Calculated properties

According to PBEsol, CaPdCuP2 [I-4m2, No. 119] has a phonon-limited resistivity at 300 K of 15.0 μΩ cm.
At the r2SCAN level, Mg3La [P6_3/mmc, No. 194] shows a phonon-limited resistivity at 300 K of 109.9 μΩ cm.
At the PBEsol level, LaIrAl5 [P4/mmm, No. 123] shows a phonon-limited resistivity at 300 K of 13.2 μΩ cm.
According to PBEsol, TiMoAu [P4/nmm] has a phonon-limited resistivity at 300 K of 14.4 μΩ cm.
At the PBEsol level, YTa3Al8 [R3m] (on the lattice of YZr3Al8) shows a phonon-limited resistivity at 300 K of 111.7 μΩ cm.
According to PBEsol, NbTiVSi6 [Fmm2] has a phonon-limited resistivity at 300 K of 24.4 μΩ cm.
According to PBEsol, Ti2IrSi2 [Immm, No. 71] has a phonon-limited resistivity at 300 K of 46.1 μΩ cm.
At the r2SCAN level, ScW2Al4 [I4/mmm, No. 139] shows a phonon-limited resistivity at 300 K of 18.4 μΩ cm.
At the r2SCAN level, SrMgIrGa [R3m, No. 160] shows a phonon-limited resistivity at 300 K of 30.7 μΩ cm.
According to r2SCAN, AuAg2Zn [P4/mmm, No. 123] (on the lattice of AuCu2Zn) has a phonon-limited resistivity at 300 K of 3.2 μΩ cm.
According to r2SCAN, TiNi2Al [P6_3/mmc, No. 194] has a phonon-limited resistivity at 300 K of 26.0 μΩ cm.
According to r2SCAN, VW [P2_1/m, No. 11] has a phonon-limited resistivity at 300 K of 9.5 μΩ cm.
According to r2SCAN, BaLaIr [P3m1, No. 156] has a phonon-limited resistivity at 300 K of 36.0 μΩ cm.
According to r2SCAN, ordered Ti0.2Zr0.8 [I4/m, No. 87] has a phonon-limited resistivity at 300 K of 66.8 μΩ cm.
According to r2SCAN, tungsten semicarbide [R-3m, No. 166] has a phonon-limited resistivity at 300 K of 14.1 μΩ cm. In experiments on W2C (phase not stated), the resistivity is 80 μΩ cm.
At the r2SCAN level, ScZrP2 [R-3m, No. 166] shows a phonon-limited resistivity at 300 K of 19.4 μΩ cm.